Simulation summary

compound & system & theory & remark & result \\
\hline
gaseous IrO(hfac)(CO)2 & hfac: hexafluoroacetylacetonate & r2SCAN-D4//ωB97X-D3(BJ) & - & E(triplet) − E(singlet) 42.8 kJ/mol \\
gaseous Ru(tmm)Cl2(CO)2 & tmm: trimethylenemethane & r2SCAN-D4//ωB97X-D3(BJ) & a species has a lower, rearranged form & E(triplet) − E(singlet) 55.5 kJ/mol \\
gaseous RuCl3I & - & r2SCAN-D4//ωB97X-D3(BJ) & a ground state's spin is unsure & E(triplet) − E(singlet) 13.2 kJ/mol; energy of the quintet relative to the singlet -5.4 kJ/mol \\
gaseous Mo(N(CH3)2)3(NH2NH) & - & r2SCAN-D4//ωB97X-D3(BJ) & - & E(triplet) − E(singlet) 18.6 kJ/mol \\